DFT results

crystal & symmetry & functional & remark & E_mix (ref. TaS2 and NbS2, both P-3m1) [meV/atom] \\
\hline
TaNb3S8 & P-3m1 & r2SCAN & doubtful: it includes the strain energy of another functional's geometry & -2.548 \\